Calculated properties

a Si vacancy with added 2 H near the interface of amorphous SiO2 on amorphous InGaZnO4, 1.8 Å into the amorphous SiO2 from interface 1 | DFT (r2SCAN) (remark: one site in one model; includes a wider rearrangement of the stack; an unsure charge correction; not checked against measurements) | binding energy (positive if bound) relative to 2 separate atoms of interstitial H 4.1 Å into the amorphous SiO2 (Fermi level at the CBM of amorphous InGaZnO4): 4.72 eV
O vacancy with added 2 H near the interface of SiO2 on the polar faces of 4H-SiC, 5.0 Å deep in amorphous SiO$_{2}$ measured from interface 1, SiO$_{2}$ on the (0001) Si face of 4H-SiC | DFT (r2SCAN) (remark: one site in one model; not checked against measurements) | binding energy (positive if bound) relative to 2 separate atoms of interstitial H 4.1 Å into the amorphous SiO2 (Fermi level at the VBM of 4H-SiC): 1.42 eV | binding energy (positive if bound) relative to 2 separate atoms of interstitial H 4.1 Å into the amorphous SiO2 (Fermi level at mid-gap of 4H-SiC): 4.02 eV | binding energy (positive if bound) relative to 2 separate atoms of interstitial H 4.1 Å into the amorphous SiO2 (Fermi level at the CBM of 4H-SiC): 3.77 eV